| formula | system | functional | Hf-N Wiberg bond order (bond to the leaving group) | IAO partial charge of the central Hf [e] | leaving N atom charge (IAO) [e] |
|---|---|---|---|---|---|
| TS2 for the aqueous HF cleavage of the Hf-N bond in the Hf(OH)3-NHHf(OH)3 cluster modelling an oxidized Hf nitride surface | 3 further explicit waters, etchant at 1 mol/L, a path on which the metal first binds the new group; at this point: Hf-N breaks | ωB97M-V/SMD//B3LYP-D4 | 0.06 | 1.83 | -0.98 |